DFT results

Calculations on the reaction Si2H6(g) + H* → Si2H5* + H2(g) (exchange with a surface group; the molecule's Si atom gives one of its own H atoms to the leaving group, and takes the surface's) at a surface Si atom on H-covered Si(110) (1.25 nm² cell) with transition-state theory on HSE06-D3(BJ)//r2SCAN+rVV10 (remark: not checked against measurements) yield a log10 of the rate of crossing the barrier in s⁻¹ (from the gas at 1 Torr, per free site, 400 °C) of -9.7, a log10 of the rate of crossing the barrier in s⁻¹ (from the gas at 1 Torr, per free site, 600 °C) of -6.5, a log10 of the rate of crossing the barrier in s⁻¹ (from the gas at 1 Torr, per free site, 800 °C) of -4.4, a log10 of the rate of crossing the barrier in s⁻¹ (from the gas at 1 Torr, per free site, 1000 °C) of -3.0, a log10 of the rate constant of crossing the barrier in s⁻¹ (from the adsorbed state, 400 °C) of -2.2 and a log10 of the rate constant of crossing the barrier in s⁻¹ (from the adsorbed state, 600 °C) of 1.4. With transition-state theory on HSE06-D3(BJ)//r2SCAN+rVV10, we obtain for the reaction SiH3Cl(g) → SiH3* + Cl* (dissociative adsorption; SiH3 goes to the Ge atom and Cl to the Si atom) at neighbouring atoms of two dimers in one row (bare Si and bare Ge) on otherwise H-covered Si(001)-2×1 (2.36 nm² cell) (remark: r2SCAN+rVV10 missed its lab check on barriers) a log10 of the rate of crossing the barrier in s⁻¹ (from the gas at 1 Torr, per free site, 400 °C) of 4.2, a log10 of the rate of crossing the barrier in s⁻¹ (from the gas at 1 Torr, per free site, 600 °C) of 3.7, a log10 of the rate of crossing the barrier in s⁻¹ (from the gas at 1 Torr, per free site, 800 °C) of 3.5, a log10 of the rate of crossing the barrier in s⁻¹ (from the gas at 1 Torr, per free site, 1000 °C) of 3.4, a log10 of the rate constant of crossing the barrier in s⁻¹ (from the adsorbed state, 400 °C) of 10.5 and a log10 of the rate constant of crossing the barrier in s⁻¹ (from the adsorbed state, 600 °C) of 11.0. With transition-state theory on r2SCAN+rVV10, we obtain for the reaction Si2H6(g) → SiH3* + SiH3* (dissociative adsorption) at two bonded surface atoms (bare Ge and bare Ge) on otherwise H-terminated Ge(110) (1.36 nm² supercell) (remark: this method missed its lab check on barriers) a log10 of the rate of crossing the barrier in s⁻¹ (from the gas at 1 Torr, per free site, 300 °C) of -2.3, a log10 of the rate of crossing the barrier in s⁻¹ (from the gas at 1 Torr, per free site, 400 °C) of -1.8, a log10 of the rate of crossing the barrier in s⁻¹ (from the gas at 1 Torr, per free site, 500 °C) of -1.3, a log10 of the rate constant of crossing the barrier in s⁻¹ (from the adsorbed state, 300 °C) of 5.0, a log10 of the rate constant of crossing the barrier in s⁻¹ (from the adsorbed state, 400 °C) of 6.0 and a log10 of the rate constant of crossing the barrier in s⁻¹ (from the adsorbed state, 500 °C) of 6.7. With transition-state theory on RPBE//r2SCAN+rVV10, we obtain for the etch step (*O)3SiH + HCl(g) → (*O)2SiHCl + *OH (HCl breaking the Si-O back bond) on α-cristobalite SiO2(101) with 4.9 Si-H per nm² (1.63 nm² cell) (remark: r2SCAN+rVV10 missed its lab check on barriers) a log10 of the rate of crossing the barrier in s⁻¹ (from the gas at 1 Torr, per free site, 25 °C) of -22.4, a log10 of the rate of crossing the barrier in s⁻¹ (from the gas at 1 Torr, per free site, 250 °C) of -11.8 and a log10 of the rate of crossing the barrier in s⁻¹ (from the gas at 1 Torr, per free site, 600 °C) of -6.1. With transition-state theory on rev-vdW-DF2//r2SCAN+rVV10, we obtain for the ligand transfer F* + Al(CH3)3 → CH3* + AlF(CH3)2, which hands CH3 to a top La atom (originally bonded to 9 F) on LaF$_3$(0001) (1.33 nm² supercell) (remark: r2SCAN+rVV10 missed its lab check on barriers; a higher saddle may lie on the way; a lower path may exist; the products lie above the transition state) a log10 of the rate of crossing the barrier in s⁻¹ (from the gas at 1 Torr, per free site, 250 °C) of -4.6, a log10 of the rate of crossing the barrier in s⁻¹ (from the gas at 1 Torr, per free site, 350 °C) of -4.0, a log10 of the rate constant of crossing the barrier in s⁻¹ (from the adsorbed state, 150 °C) of -6.2, a log10 of the rate constant of crossing the barrier in s⁻¹ (from the adsorbed state, 250 °C) of -2.7 and a log10 of the rate constant of crossing the barrier in s⁻¹ (from the adsorbed state, 350 °C) of -0.3. Calculations on the reaction GeH4(g) + H* → GeH3* + H2(g) (exchange with a surface group; the molecule's H atom bonds to the surface group's H atom, and the rest of the molecule stays on the surface) at a surface Ga atom on hydrogen-terminated GaN(0001) surface (75% H coverage of the top-layer atoms, lateral cell area 1.05 nm²) with transition-state theory on ωB97M-V//r2SCAN+rVV10 (remark: not checked against measurements) yield a log10 of the rate of crossing the barrier in s⁻¹ (from the gas at 1 Torr, per free site, 700 °C) of -1.0, a log10 of the rate of crossing the barrier in s⁻¹ (from the gas at 1 Torr, per free site, 900 °C) of -0.1, a log10 of the rate of crossing the barrier in s⁻¹ (from the gas at 1 Torr, per free site, 1100 °C) of 0.6, a log10 of the rate constant of crossing the barrier in s⁻¹ (from the adsorbed state, 700 °C) of 4.7, a log10 of the rate constant of crossing the barrier in s⁻¹ (from the adsorbed state, 900 °C) of 6.0 and a log10 of the rate constant of crossing the barrier in s⁻¹ (from the adsorbed state, 1100 °C) of 6.9. With transition-state theory on HSE06-D3(BJ)//r2SCAN+rVV10, we obtain for the etch step (*N)ZrF3 + HF(g) → *NH + ZrF4(g) (HF breaking the last Zr-N back bond; once the site has reacted with 2 HF; Zr in place of the reacting Si atom; the site also has a dative bond to *NH2) on β-Si$_3$N$_4$(0001) with NH$_2$ and NH coverages of 6.0 and 6.0 nm⁻² (cell area 1.50 nm²) (remark: r2SCAN+rVV10 missed its lab check on barriers; the products lie above the transition state) a log10 of the rate of crossing the barrier in s⁻¹ (from the gas at 1 Torr, per free site, 250 °C) of -1.3 and a log10 of the rate of crossing the barrier in s⁻¹ (from the gas at 1 Torr, per free site, 600 °C) of 0.2. With transition-state theory on r2SCAN+rVV10, we obtain for the etch step *TiF2 + HF(g) → *TiF2-F + H (on 1 O) (HF splitting its H-F bond; once the site has reacted with 2 HF) on bare anatase TiO2(101) (1.16 nm² cell) (remark: not checked against measurements; a lower path may exist) a log10 of the rate of crossing the barrier in s⁻¹ (from the gas at 1 Torr, per free site, 250 °C) of 4.2, a log10 of the rate of crossing the barrier in s⁻¹ (from the gas at 1 Torr, per free site, 600 °C) of 3.5, a log10 of the rate constant of crossing the barrier in s⁻¹ (from the adsorbed state, 25 °C) of 3.9, a log10 of the rate constant of crossing the barrier in s⁻¹ (from the adsorbed state, 250 °C) of 7.6 and a log10 of the rate constant of crossing the barrier in s⁻¹ (from the adsorbed state, 600 °C) of 9.5.